Computed values

monoclinic CaFeMo$_2$O$_8$ (P2/c, no. 13) / r2SCAN+U / E$_{form}$ -2.23 eV per atom
BePO3F (C2/m) / r2SCAN+rVV10 / E$_{form}$ -2.77 eV per atom
Ag2HgP2 (Cmcm) / r2SCAN+rVV10 / E$_{form}$ 0.00 eV per atom
monoclinic Ba$_2$CeSnO$_6$ (C2/m, no. 12) / r2SCAN meta-GGA / E$_{form}$ -2.97 eV per atom
Ca3CrN4 (Pmn21) / GGA-PBE / E$_{form}$ -0.92 eV per atom
tetragonal EuRh$_5$InAs$_2$ (P4/mmm, no. 123) / r2SCAN meta-GGA / E$_{form}$ -0.66 eV per atom
CoVMoO7 (P-1) / r2SCAN+U / E$_{form}$ -1.83 eV per atom
rhombohedral Dy$_2$Ir$_5$B$_2$ (R$\bar{3}$m, no. 166) / GGA-PBE / E$_{form}$ -0.74 eV per atom
orthorhombic TaWCN (Pmm2, no. 25) / r2SCAN meta-GGA / E$_{form}$ -0.73 eV per atom
hexagonal Ca$_3$SbBO$_3$ (P6$_3$/mmc, no. 194) / r2SCAN meta-GGA / E$_{form}$ -2.60 eV per atom
RbBi2BrF6 (P-3m1) / r2SCAN+rVV10 / E$_{form}$ -2.51 eV per atom
cubic Zr2C (Fd-3m) / r2SCAN meta-GGA / E$_{form}$ -0.74 eV per atom